Simulation summary

Pd₄AgSn, film, in (100) orientation,, ≈8-Å-thick layer with the outermost Pd substituted by Cu, indices in the ordered crystal's lattice basis | DFT-PBEsol | mean distance to the nearest neighbour: 2.597 Å | height between the outermost atoms: 6.563 Å | distance from a replaced site to the nearest atom of the rest of the film: 2.561 Å